Calculated properties

GGA-PBEsol gives a CuH(10-10) slab (P63mc) (film thickness 12.2 Å) a γ_surf of 0.58 J/m^2.

PET-OMAD-S (machine-learned potential) predicts that the (11-20) surface of In3PAs2 (P3m1) (4.3 Å film) has a γ_surf of 0.49 J/m^2.

GGA-PBEsol predicts that a wurtzite InSb(10-10) slab (P63mc) (film thickness 8.0 Å) has a γ_surf of 0.37 J/m^2.

MACE-MPA-0 (machine-learned potential) predicts that the (111) surface of LuGa3 (Pm-3m) (9.8 Å film) has a γ_surf of 0.89 J/m^2.

GGA-PBEsol gives an In2PSb(11-20) slab (R3m) (film thickness 8.8 Å) a γ_surf of 0.45 J/m^2.

PET-OMAD-S (machine-learned potential) gives a Mo3B2(100) slab (P4/mbm) (film thickness 12.1 Å) a γ_surf of 3.35 J/m^2.

GGA-PBE gives a LiPd2Cu(110) slab (Fm-3m) (film thickness 6.4 Å) a γ_surf of 1.21 J/m^2.

MACE-MPA-0 (machine-learned potential) predicts that a LuRuB4(010) slab (Pbam) (film thickness 11.4 Å) has a γ_surf of 2.65 J/m^2.